DFT results

AuSnSb (P2<sub>1</sub>3); PET-OMat-S (machine-learned potential); mean atomic volume: 25.7 Å³/atom